{"formula": "gas-phase dissociative ionization e⁻ + MoMeF2 → MoF2 + CH3⁺ + 2 e⁻", "xc": "B2GP-PLYP-D3(BJ)//ωB97X-D3(BJ)", "remark": "not checked against measurements", "thermochemical threshold energy at 0 K [eV]": 12.39}
{"formula": "reaction Te(NH2)(g) + e⁻ → Te(g) + NH2⁺(g) + 2e⁻", "xc": "r2SCAN-D4//ωB97X-D3(BJ)", "remark": "not checked against measurements", "thermochemical threshold energy at 0 K [eV]": 13.26}
{"formula": "gas-phase dissociative electron attachment e⁻ + RhCp(CO)(NCMe) → Rh(CO)(NCMe)⁻ + Cp", "case": "NCMe: acetonitrile", "xc": "PBE0-D3(BJ)//ωB97X-D3(BJ)", "remark": "not checked against measurements", "thermochemical threshold energy at 0 K [eV]": 2.25}
{"formula": "the gas-phase dissociative electron attachment e⁻ + AlH2Br → AlHBr + H⁻", "xc": "r2SCAN-D4//ωB97X-D3(BJ)", "remark": "not checked against measurements", "thermochemical threshold energy at 0 K [eV]": 2.67}